Simulation summary

When the recoil ejection of HfCl from the surface of aminated monoclinic HfO2(001), with 3.8 bridging NH2 and 3.8 bridging OH per nm², then modified (added HCl: 1.9 per nm²) (kick along the outward normal to the group HfCl as a whole with ligands that it shared with its neighbours, which has 6 Hf-O and 1 Cl-Hf bonds to the surface and whose Hf lies 3.18 Å below the highest atom, 1.06 nm² cell at 0 K) is calculated with DFT (r2SCAN) (remark: not checked against measurements), the frozen-atom removal energy (to take neutral HfCl far away with every atom frozen) is 22.28 eV.